Computed values

[PBEsol+SOC] ZrSSe, sheet: computed direct gap E_g,dir = 1.126 eV
[PBEsol] pyrite-type ZnSe2: computed direct gap E_g,dir = 0.847 eV
[HSE06] Hf2Sn2PtSe10 (space group #156): computed direct gap E_g,dir = 1.528 eV
[GW (G0W0@PBE)] Sc3BiO6 (space group #146): computed direct gap E_g,dir = 4.111 eV
[PBEsol] Cd3Be3S5Se (space group #156): computed direct gap E_g,dir = 1.614 eV
[PBEsol] Hf3ZrO8 (space group #38): computed direct gap E_g,dir = 4.448 eV
[HSE06@PBE] Cs2LiLuCl6 (space group #166), +2.4% uniaxial deformation along [11-20]: computed direct gap E_g,dir = 6.796 eV
[LDA] SnSO5 (space group #62): computed direct gap E_g,dir = 0.164 eV
[WC] Sr2PbZrO6 (space group #225): computed direct gap E_g,dir = 2.707 eV
[LDA] Ge3SnO8 (space group P2/m): computed direct gap E_g,dir = 1.225 eV
[PBEsol] Zn3Bi2S2Cl8 (space group #12): computed direct gap E_g,dir = 2.757 eV
[HSE06] BiSbI6, 2D sheet, uniaxial strain ε_xx = +2%, x ∥ shortest lattice vector: computed direct gap E_g,dir = 3.007 eV
[mBJ] SiGe5N8 (space group Pm), +1.5% uniaxial strain along [001]: computed direct gap E_g,dir = 3.874 eV
[GW (G0W0@PBE)] β-Na3SbS4, +2.25% shear, axes [001] and [110]: computed direct gap E_g,dir = 3.392 eV
[PBE0] TiSi2C3 (space group #156), (0001) in-plane biaxial strain of -3%: computed direct gap E_g,dir = 2.581 eV
[HSE06] Cu3TeS3Cl (space group #160): computed direct gap E_g,dir = 1.968 eV